DFT results

Ba2Ag3Ge (Pmm2) was studied in DFT (r2SCAN), where its absorption of a small sphere in water (400 to 700 nm) equals 29 μm²/μm³ and its absorption of a small sphere in water (700 to 1350 nm) equals 6.1 μm²/μm³.
Within r2SCAN+rVV10, Sr₃Se₂S (Immm) is found to have a distance to the next valence band of 0.00 eV.
Within DFT (r2SCAN), Ti2P (Pnma) is found to have a bulk modulus of 163 GPa.
La₈FeSn₂ (C2/m) was studied in DFT (r2SCAN), where its states at Fermi level with spin-orbit coupling equals 0.85 per eV per atom.